Calculated properties

r2SCAN run on Ba2Pt4Ge3Sb in #115 finished: mean Bader effective charge QB of Ba = 1.31 e, mean Bader effective charge QB of Pt = -0.96 e, mean Bader effective charge QB of Ge = 0.29 e, mean Bader effective charge QB of Sb = 0.35 e
r2SCAN+rVV10 run on Ba2MnS3 in #62 finished: mean Bader effective charge QB of Ba = 1.47 e, mean Bader effective charge QB of Mn = 1.13 e, mean Bader effective charge QB of S = -1.35 e
r2SCAN run on Mn3Rh5 in #38 finished: mean Bader effective charge QB of Mn = 0.78 e, mean Bader effective charge QB of Rh = -0.47 e
r2SCAN run on W3Al2GeSi3 in #5 finished: mean Bader effective charge QB of W = -0.57 e, mean Bader effective charge QB of Al = 1.92 e, mean Bader effective charge QB of Ge = -0.27 e, mean Bader effective charge QB of Si = -0.62 e
r2SCAN run on SmMgTl in P-62m finished: mean Bader effective charge QB of Sm = 1.37 e, mean Bader effective charge QB of Mg = 1.33 e, mean Bader effective charge QB of Tl = -2.70 e
r2SCAN+rVV10 run on C22H14N4O4 in P-1 finished: mean Bader effective charge QB of C = 0.07 e, mean Bader effective charge QB of H = 0.20 e, mean Bader effective charge QB of O = -0.54 e, mean Bader effective charge QB of N = -0.51 e
r2SCAN run on TaNb14W in #65 finished: mean Bader effective charge QB of Ta = -0.09 e, mean Bader effective charge QB of Nb = 0.08 e, mean Bader effective charge QB of W = -1.00 e
r2SCAN run on Li8PoO6 in R-3 finished: mean Bader effective charge QB of Li = 0.88 e, mean Bader effective charge QB of Po = 2.26 e, mean Bader effective charge QB of O = -1.55 e
r2SCAN run on La2Pd3InSi4 in #115 finished: mean Bader effective charge QB of La = 1.55 e, mean Bader effective charge QB of Pd = -1.05 e, mean Bader effective charge QB of In = 0.25 e, mean Bader effective charge QB of Si = -0.05 e
r2SCAN run on Mg5Ag2 in #15 finished: mean Bader effective charge QB of Mg = 1.31 e, mean Bader effective charge QB of Ag = -3.27 e
r2SCAN run on NbVMoRu in #216 finished: mean Bader effective charge QB of Nb = 0.93 e, mean Bader effective charge QB of V = 0.93 e, mean Bader effective charge QB of Mo = -0.46 e, mean Bader effective charge QB of Ru = -1.40 e
r2SCAN run on titanic sulfate in #146 finished: mean Bader effective charge QB of Ti = 2.45 e, mean Bader effective charge QB of S = 4.10 e, mean Bader effective charge QB of O = -1.33 e